Simulation summary

According to LDA, the (100) surface plane of LiAs (lithium monoarsenide) [P21/c] (d_slab = 10.2 Å) has a γ_surf of 0.34 J/m².
According to PBEsol, As_O (site 3 of 3) in Ta4Ba5O15 [P-3m1] (on 1 of 15 sublattice sites) (remark: doubtful) has a net spin magnetic moment per cell of 0.125 μ_B and a largest on-site spin moment of 0.054 μ_B.